- the gas-phase oxygen transfer Rh(hfac)(CO) + N2O → RhO(hfac)(CO) + N2, hfac: hexafluoroacetylacetonate: PBE0-D3(BJ)//ωB97X-D3(BJ) (remark: the same calculation in ωB97M-V missed its lab check on activation energies; a far lower saddle may exist) enthalpy of the singlet transition state relative to the separated reactants at 298 K 65.6 kJ/mol
- oxidative addition reaction RhCl(CO) + H2S → RhH(SH)Cl(CO) in the gas phase: PW6B95-D3(BJ)//ωB97X-D3(BJ) (remark: the same calculation in ωB97M-V missed its lab check on activation energies) transition-state enthalpy relative to the separated reactants at 298 K for the triplet pathway 29.4 kJ/mol
- gas-phase reaction B(CH3)2(OCH3) + CH3OH → B(CH3)(OCH3)2 + CH4: PBE0-D3(BJ)//ωB97X-D3(BJ) (remark: the same calculation in ωB97M-V missed its lab check on activation energies) enthalpy of the singlet transition state relative to the separated reactants at 298 K 106.2 kJ/mol
- abstraction reaction Ga(CH3)3 + NH2 → Ga(CH2)(CH3)2 + NH3 in the gas phase: PBE0-D3(BJ)//ωB97X-D3(BJ) (remark: the same calculation in ωB97M-V missed its lab check on activation energies) activation enthalpy ΔH‡ at 298 K for the doublet pathway from isolated reactants 1.4 kJ/mol
- addition channel of the gas-phase MoO2Cl2 + HBr reaction leading to MoO(OH)BrCl2: CCSD(T)//ωB97X-D3(BJ) (remark: not checked against measurements; its basis overbinds saddles with such heavy atoms, so the barrier is probably too low) enthalpy of the singlet transition state relative to the separated reactants at 298 K 62.4 kJ/mol
- gas-phase protolysis Cu(dmap)2 + HN(CH3)2 → Cu(N(CH3)2)(dmap) + Hdmap, Hdmap: 1-dimethylamino-2-propanol, dmap: 1-dimethylamino-2-propoxide: r2SCAN-D4//ωB97X-D3(BJ) (remark: the same calculation in ωB97M-V missed its lab check on activation energies; the saddle lies below the separated products) activation enthalpy ΔH‡ at 298 K for the doublet pathway from isolated reactants 33.5 kJ/mol
- addition channel of the gas-phase WO2Cl2 + GeH4 reaction leading to W(GeH3O)(OH)Cl2: PBE0-D3(BJ)//ωB97X-D3(BJ) (remark: not checked against measurements; strong spin-orbit coupling is left out) enthalpy of the singlet transition state relative to the separated reactants at 298 K 194.1 kJ/mol
- silyl-transfer reaction ZrF4 + SiH2Cl2 → Zr(SiHCl2)F3 + HF in the gas phase: r2SCAN-D4//ωB97X-D3(BJ) (remark: not checked against measurements; the saddle lies below the separated products) enthalpy of the singlet transition state relative to the separated reactants at 298 K 187.3 kJ/mol
- gas-phase reaction Hf(OH)Cl3 + H2O → Hf(OH)2Cl2 + HCl: r2SCAN-D4//ωB97X-D3(BJ) (remark: the same calculation in ωB97M-V missed its lab check on activation energies; the saddle lies below the separated products) enthalpy of the singlet transition state relative to the separated reactants at 298 K 7.0 kJ/mol
- gas-phase oxidative addition IrCp + NH3 → IrH(NH2)Cp: PBE0-D3(BJ)//ωB97X-D3(BJ) (remark: the same calculation in ωB97M-V missed its lab check on activation energies; strong spin-orbit coupling is left out) enthalpy of the singlet transition state relative to the separated reactants at 298 K -83.6 kJ/mol
- gas-phase protolysis Ni(EtCp)2 + N2H4 → Ni(NH2NH)(EtCp) + EtCpH, EtCpH: 1-ethylcyclopentadiene: PBE0-D3(BJ)//ωB97X-D3(BJ) (remark: the same calculation in ωB97M-V missed its lab check on activation energies) transition-state enthalpy relative to the separated reactants at 298 K for the triplet pathway 109.9 kJ/mol
- gas-phase ligand exchange Ti(N(CH3)2)2Cl2 + Si2H6 → TiH(N(CH3)2)Cl2 + CH3N(CH3)SiH2SiH3: PBE0-D3(BJ)//ωB97X-D3(BJ) (remark: not checked against measurements; the saddle lies below the separated products) enthalpy of the singlet transition state relative to the separated reactants at 298 K 40.7 kJ/mol
- oxidative addition reaction Ru(C6H6) + PH3 → RuH(C6H6)(PH2) in the gas phase: ωB97M-V//ωB97X-D3(BJ) (ωB97X-V for some structures) (remark: this method missed its lab check on activation energies) enthalpy of the singlet transition state relative to the separated reactants at 298 K -103.5 kJ/mol